Task: estimate the PBE result for a (001)-oriented monoclinic yttrium orthotantalate surface (space group P2_1, No. 4) (5.4 Å film).
Answer: surface formation energy 1.66 J m⁻²

Task: estimate the rSCAN result for Cu3TaSe2S2 (space group Cmm2) (remark: doubtful: it includes the strain energy of another functional's geometry).
Answer: ΔHf -0.67 eV atom⁻¹

Q: What does SevenNet-l3i5 (machine-learned potential) give for a (010)-oriented orthorhombic MgCd2Zn2Te5 surface (space group Imm2, No. 44) (6.7 Å film)?
A: The surface formation energy is 0.23 J m⁻².

Q: What does PBEsol give for a (001)-oriented MnP-type iridium monosilicide surface (12.6 Å film)?
A: The surface formation energy is 2.50 J m⁻².